Compound & Symmetry & Case & Method & Remark & ΔE$_{sub}$ [eV] \\
\hline
fergusonite LuTaO$_4$ & C2/c, #15 & point defect Pd$_{Lu}$, 1 in 4 & r2SCAN+D3(BJ)-ATM & - & 10.86 \\
monoclinic HgIn$_2$PbCl$_4$ & C2/m, #12 & point defect Cd$_{In}$, 1 in 6 & AM05 & - & 0.70 \\
antiperovskite Sc$_3$InN & - & point defect Li$_{In}$, 1 in 8 & PET-MAD-S 1.6 (machine-learned potential) & - & 2.18 \\
alpha-PbO2-type SnO$_2$ & Pbcn, #60 & point defect Ag$_{Sn}$, 1 in 8 & PET-OMat-S (machine-learned potential) & - & 6.61 \\
orthorhombic Mg$_2$PdO$_4$ & Cmmm, #65 & point defect Pt$_{Pd}$, 1 in 4 & LDA & doubtful: it includes the strain energy of another functional's geometry & -0.33 \\
BeZnTe2 & Cm & In substituting for Zn (site 2 of 2), 1 in 8 & r2SCAN & - & 1.60 \\
monoclinic NaO$_{7}$P$_{2}$Y & P2$_{1}$ & substitutional Sb on the P site (site 1 of 2), 1 out of 8 & PBEsol & - & 5.14 \\
ZrTiCSe & P63mc & Si substituting for C, 1 in 8 & SevenNet-0 (machine-learned potential) & - & 0.80 \\